atomic Al adsorbed on Al/Co-terminated CoAl(110) by rev-vdW-DF2 → smallest bond length between Al of the adsorbate and Co of the surface 2.30 Å, nearest-neighbor distance from adsorbate Al to surface Al 2.74 Å